Simulation summary

A surface Hf atom (bonded to 6 O, and to Cl of the adsorbate; 1.3 Å below the adsorbate-free surface's top heavy atom; one of 2 alike) beside intact adsorbed MoOCl4 on bare, unpassivated (-111) surface of the monoclinic polymorph of HfO<sub>2</sub> (coverage 0.76 per nm²) was studied in r2SCAN+rVV10, where its smallest bonded Hf–O distance equals 2.09 Å, its longest Hf-O bond distance equals 2.21 Å and its interatomic distance of the Hf-Cl bond (substrate to adsorbate) equals 2.65 Å.